Simulation summary

a Si vacancy near the interface between SiO₂ and relaxed Si₀.₅Ge₀.₅(001) (3.3 Å into the Si0.5Ge0.5 from interface 2, at a site bonded to 2 Ge + 2 Si) was studied in TASK (remark: one site in one model; a nearby site is lower; a lower state of another sort isn't counted; includes a wider rearrangement of the stack; the same calculation in HSE06 missed its lab check), where its trap energy E_T − E_V for the 0/-1 transition, with respect to the Si₀.₅Ge₀.₅ valence band equals 0.41 eV.
a Si vacancy near the interface of pseudomorphic Si0.5Ge0.5 on Si(001) (4.8 Å into the Si from interface 1, at a site bonded to 4 Si) was studied in TASK (remark: one site in one model; one charge is only metastable; a nearby site is lower; a lower state of another sort isn't counted; the same calculation in HSE06 missed its lab check), where its trap energy E_T − E_V for the +2/+1 transition, with respect to the Si₀.₅Ge₀.₅ valence band equals -0.50 eV.